Simulation summary

Formula; System; Method; Remark; Result
SiO₂(101) (α-cristobalite, 4.9 single silanols/nm²); band of the O-H stretch of weakly hydrogen-bonded OH bonded to Si and Zn (one mode per cell) at the reacting site before the step Zn-O-H* + Hf(NMe2)4 → Zn-O-Hf(NMe2)3* + HNMe2 (earlier: ZnMe2 binds at O-H and loses Me as CH4, then H2O replaces the grafted group's Me with OH, releasing CH4), 1.6 nm² cell; r²SCAN+rVV10; -; "mean bond distance of the stretching bonds 0.970 Å; bond-projected interatomic force constant in Cartesian coordinates 46.6 eV/Å²; d(H···O) 2.44 Å"
bare β-Ga2O3(010); band of the antisymmetric C-H stretch of CH3 bonded to Si (4 modes per cell) at the reacting site after the step SiMe3(NMe2) → SiMe3* + NMe2*, 1.4 nm² cell; rev-vdW-DF2; the product may have lower forms; mean bond distance of the stretching bonds 1.104 Å
clean Ir(111); band of the symmetric Ga-C stretch of CH3 bonded to Ga (one mode per cell) at the reacting site after the step GaMe3 → GaMe2* + Me*, 1.0 nm² cell; PBEsol; the product may have lower forms; mean bond distance of the stretching bonds 1.986 Å
clean Rh(111); band of the antisymmetric C-H stretch of CH3 bonded to two Rh (one mode per cell) at the reacting site after the step AlMe3 → AlMe2* + Me*, 1.0 nm² cell; PBEsol; the product may have lower forms; mean bond distance of the stretching bonds 1.107 Å
hydroxylated α-Al₂O₃(1-102) surface with 4.1 terminal and 4.1 bridging OH groups per nm²; band of the O-H stretch of OH bonded to Al (one mode per cell) at the reacting site after the step O-H* + HfCl4 → O-HfCl3* + HCl, 1.2 nm² cell; PBEsol; the product may have lower forms; mean bond distance of the stretching bonds 0.969 Å
clean Ru(0001); "band of the symmetric B-Cl stretch of Cl bonded to B and Ru (mixed with the Ru-B stretch of B bonded to two Cl and three Ru; one mode per cell) at the reacting site after the step BCl3 → BCl2* + Cl*, 1.0 nm² cell"; r²SCAN+rVV10; the product may have lower forms; "mean bond distance of the stretching bonds 1.884 Å; bond-projected interatomic force constant in Cartesian coordinates 6.2 eV/Å²; weight of the assigned motion in the band 55 %"
bare surface of amorphous InGaZnO₄; band of the Ga-C stretch of CH3 bonded to Ga (one mode per cell) at the reacting site after the step AlMe2* → AlMe* + Me* (earlier: AlMe3 monomer dissociates at its bond to Me), 1.2 nm² cell; PBEsol; "one small patch, and a learned potential made the glass; the product may have lower forms"; mean bond distance of the stretching bonds 1.930 Å
clean, adatom-reconstructed silicon(111)-2×2 surface; band of the antisymmetric Ge-H stretch of GeH3 bonded to Si (4 modes per cell) at the reacting site after the step Ge2H6(g) → GeH3* + GeH3* (at an adatom and the nearest rest atom (bare Si and bare Si)), 1.5 nm² cell; PBEsol; the product may have lower forms; mean bond distance of the stretching bonds 1.537 Å
Si0.5Ge0.5(100), with OH on each dimer's Si and H on its Ge, on alternate sides of the row; "band of the Si-O stretch of OH bonded to Si (mixed with the bend of OH bonded to Si; motion of the slab's own bonds; the lower in wavenumber of 2 such; 3 modes per cell) at the reacting site before the step O-H* + SiMe3(NMe2) → O-SiMe3* + HNMe2, 1.2 nm² cell"; rev-vdW-DF2; one random arrangement of the alloy; mean bond distance of the stretching bonds 1.677 Å
bare h-La₂O₃(0001); band of the symmetric Mo-O stretch of O bonded to La and Mo (one mode per cell) at the reacting site after the step MoO2Cl2 → MoO2Cl* + Cl*, 1.2 nm² cell; r²SCAN+rVV10; the product may have lower forms; "mean bond distance of the stretching bonds 1.762 Å; bond-projected interatomic force constant in Cartesian coordinates 33.8 eV/Å²"
β-Si₃N₄(10-10) with 4.5 NH₂/nm² and 4.5 NH/nm²; band of the N-H stretch of hydrogen-bonded NH bonded to two Si (one mode per cell) at the reacting site after the step N-H* + SiMe3(NMe2) → N-SiMe3* + HNMe2, 1.3 nm² cell; HSE06-D3(BJ); the product may have lower forms; mean bond distance of the stretching bonds 1.022 Å
clean Mo(110); band of the symmetric Mo-F stretch of F bonded to three Mo (2 modes per cell) at the reacting site before the step WF4* → WF3* + F* (earlier: WF6 dissociates at its bond to F, then the fragment gives F to the face), 1.1 nm² cell; PBEsol; -; mean bond distance of the stretching bonds 2.169 Å
NH₂/H-terminated AlN(10-10) (one NH₂ on each surface Al, one H on each surface N); band of the antisymmetric Al-N stretch of NH bonded to three Al (2 modes per cell) at the reacting site after the step N-H* + N-Hf(NH2)3* → (N)2Hf(NH2)2* + NH3 (earlier: HfCl4 binds at N-H and loses Cl as HCl, then NH3 replaces the grafted group's Cl with NH2, releasing HCl (three times)), 0.9 nm² cell; rev-vdW-DF2; the product may have lower forms; mean bond distance of the stretching bonds 1.889 Å
clean Cu(111); "band of the antisymmetric N-C stretch of CH3 bonded to N (mixed with the rock of CH3 bonded to N; the lower in wavenumber of 2 such; one mode per cell) at the reacting site after the step SiMe3(NMe2) → SiMe3* + NMe2*, 0.9 nm² cell"; r²SCAN+rVV10; the product may have lower forms; "mean bond distance of the stretching bonds 1.465 Å; bond-projected interatomic force constant in Cartesian coordinates 18.3 eV/Å²; weight of the assigned motion in the band 47 %"
hydroxylated monoclinic HfO₂(-111) with terminal and bridging OH densities of 2.3 and 2.3 nm⁻² respectively; band of the Hf-O stretch of OH bonded to Al and Hf (one mode per cell) at the reacting site after the step O-H* + AlMe3 → O-AlMe2* + CH4, 1.3 nm² cell; PBEsol; the product may have lower forms; mean bond distance of the stretching bonds 2.165 Å
NH₂/H-terminated GaN(10-10) (one NH₂ on each surface Ga, one H on each surface N); "band of the Ga-N stretch of NH bonded to Ga and Hf (mixed with the Ga-N stretch of NH2 bonded to Ga and Hf; one mode per cell) at the reacting site after the step N-H* + HfCl4 → N-HfCl3* + HCl, 1.0 nm² cell"; PBEsol; the product may have lower forms; mean bond distance of the stretching bonds 1.895 Å
bare (110) facet of InAs; band of the antisymmetric Hf-Cl stretch of Cl bonded to Hf (one mode per cell) at the reacting site after the step HfCl4 → HfCl3* + Cl*, 1.6 nm² cell; rev-vdW-DF2; the product may have lower forms; mean bond distance of the stretching bonds 2.340 Å